{"formula": "(101) tetragonal Ta₄GeSi surface", "sg": "No. 124", "case": "5.9 Å thick film", "xc": "r2SCAN+SOC", "remark": "doubtful: it includes the strain energy of another functional's geometry", "specific surface energy [J m-2]": 2.58}
{"formula": "(0001) hexagonal Ni₃PtCo₃ surface", "sg": "No. 176", "case": "10.2 Å thick film", "xc": "EAM (force field)", "specific surface energy [J m-2]": 2.11}
{"formula": "(110) tetragonal ScRbO₂ surface", "sg": "No. 122", "case": "6.3 Å thick film", "xc": "HSE06 hybrid DFT", "specific surface energy [J m-2]": 1.00}
{"formula": "(100) tetragonal CrHf₂Si₂ surface", "sg": "No. 127", "case": "16.0 Å thick film", "xc": "r2SCAN meta-GGA", "remark": "doubtful: it includes the strain energy of another functional's geometry", "specific surface energy [J m-2]": 2.20}
{"formula": "(100) tetragonal RhRuSrSi₂ surface", "sg": "No. 119", "case": "8.3 Å thick film", "xc": "r2SCAN meta-GGA", "specific surface energy [J m-2]": 1.78}
{"formula": "(100) tetragonal ZnPt₂ScSr surface", "sg": "No. 119", "case": "4.2 Å thick film", "xc": "r2SCAN+SOC", "remark": "doubtful: it includes the strain energy of another functional's geometry", "specific surface energy [J m-2]": 1.13}
{"formula": "HfAu2Zn", "sg": "Fm-3m", "case": "(110) surface, 4.6 Å film", "xc": "r2SCAN meta-GGA", "specific surface energy [J m-2]": 1.22}
{"formula": "(110) tetragonal RuTa₅ surface", "sg": "No. 123", "case": "9.1 Å thick film", "xc": "HSEsol+SOC", "remark": "doubtful: it includes the strain energy of another functional's geometry", "specific surface energy [J m-2]": 3.03}
{"formula": "VPd", "sg": "P4/mmm", "case": "(110) surface, 5.6 Å film", "xc": "SevenNet-l3i5 (machine-learned potential)", "specific surface energy [J m-2]": 2.02}
{"formula": "(112̄0) trigonal AlLaSi₂ surface", "sg": "No. 164", "case": "6.2 Å thick film", "xc": "PET-MAD-S 1.6 (machine-learned potential)", "specific surface energy [J m-2]": 1.03}
{"formula": "ZrPd2Cu", "sg": "I4/mmm", "case": "(100) surface, 3.9 Å film", "xc": "HSE06 hybrid DFT", "remark": "doubtful: it includes the strain energy of another functional's geometry", "specific surface energy [J m-2]": 1.93}
{"formula": "TiNi4P2", "sg": "P42/mnm", "case": "(001) surface, 3.5 Å film", "xc": "PET-OMat-S (machine-learned potential)", "specific surface energy [J m-2]": 1.79}
{"formula": "Sr5N2S2", "sg": "C2/m", "case": "(010) surface, 9.7 Å film", "xc": "DFT (PBEsol)", "specific surface energy [J m-2]": 0.63}
{"formula": "(110) orthorhombic NiCo₂Fe₄Mn₃ surface", "sg": "No. 47", "case": "4.0 Å thick film", "xc": "DFT (PBEsol)", "remark": "doubtful", "specific surface energy [J m-2]": 2.87}
{"formula": "(0001) rhombohedral chrome carbide surface", "sg": "No. 167", "case": "4.5 Å thick film", "xc": "DFT (PBEsol)", "specific surface energy [J m-2]": 3.31}
{"formula": "KTl2Br3", "sg": "Immm", "case": "(010) surface, 9.8 Å film", "xc": "r2SCAN+SOC", "remark": "doubtful: it includes the strain energy of another functional's geometry", "specific surface energy [J m-2]": 0.12}